## Ti at the fcc Rh Σ9 (221)[11̄0] symmetric tilt GB, 1 solute atom per 0.87 nm²
r²SCAN results
remark: this method missed its lab check
segregation energy from a substitutional site in bulk Rh (negative if bound) (most stable site): -0.18 eV

## P at the coincidence interface of Rh(111) with Ti-terminated TiN(111), substituting for Rh 1.2 Å from the interface plane, one solute atom per 1.00 nm², matched at 16:13 surface cells, rotated by 13.9°, TiN strained by -0.4% and -0.4%
r²SCAN results
remark: not checked against measurements; an idealized interface, with no sites tried inside the TiN
segregation energy from a substitutional site in bulk Rh (negative if bound): -0.62 eV